First-principles data

We ran r²SCAN on LaPd<sub>6</sub>Cu<sub>6</sub> (Immm) and found that its magnetic moment per atom is 0.00 μB/atom. When Ni<sub>13</sub>In<sub>9</sub> (C2/m) is calculated with r²SCAN, the magnetic moment per atom is 0.00 μB/atom.